DFT results

Task: estimate the r2SCAN-D4//ωB97X-D3(BJ) result for the reaction SiH(OH)3(g) + e⁻ → SiH(OH)2⁺(g) + OH(g) + 2e⁻ (remark: not checked against measurements).
Answer: thermochemical threshold energy at 0 K 12.52 eV

Q: What does PBE0-D3(BJ)/SMD//B3LYP-D4 give for the aqueous cleavage of the Ge-Si bond of GeH-Si at a corner of a ten-atom cage cut from silicon and capped with H, as on a (111) face, with Si elsewhere (a cluster model of SiGe) by HF2⁻ (direct mechanism with no adduct intermediate, 3 additional explicit waters, etchant concentration 1 mol/L) (remark: this method missed its lab check; ωB97M-V's barriers for Ge and SiGe are far above those from measured etch rates)?
A: The Gibbs energy barrier at 25 °C (largest rise from the reactants or any minimum reached first) is 178.1 kJ/mol and the log10 of the Eyring rate per bond in s⁻¹ (25 °C, 1 mol/L of etchant) is -18.4.

Q: What does DD-PBE0 give for a H2_i molecule in a-In-Ga-Zn-O at an In:Ga:Zn atomic ratio of 1:2:1 (remark: a learned potential made the glass; not checked against measurements)?
A: The standard deviation over sites beside voids of the lowest single-hop barrier (charge 0, from H2 to one H on metal and a hydroxyl) is 0.23 eV and the standard deviation over sites beside voids of the lowest single-hop barrier (charge 0, H2 moves to another place) is 0.45 eV.

Q: What does rev-vdW-DF2 on r2SCAN+rVV10 geometries give for Pd adatom on free-standing graphene with a divacancy (remark: the same calculation in r2SCAN+rVV10 missed its lab check)?
A: The binding energy (at its deepest site, against the free atom, positive if bound) is 4.25 eV, the energy relative to the free atom (at the transition state for passing through) is -4.11 eV, the energy relative to an adatom on the pristine sheet (at its deepest site) is -2.95 eV and the energy relative to an adatom on the pristine sheet (at the transition state for passing through) is -2.81 eV.